DFT results

SG4 run on tetragonal Ti3MoCu2 (P4/mmm) finished: density of states within about 0.2 eV of the Fermi level = 1.179 states/eV per atom
DFT-r2SCAN run on Hg2SnSiP4 (I-4) finished: lattice constant a = 5.781 Å, lattice constant c = 11.12 Å, density = 6.002 g/cm³, mean distance to the nearest neighbour = 2.370 Å
MS1 run on tetragonal AgInSiSe4 (I-4) finished: volume = 26 Å³ per atom
DFT (LDA) run on tetragonal Ni2CuIn (P4/mmm) finished: volume = 12 Å³ per atom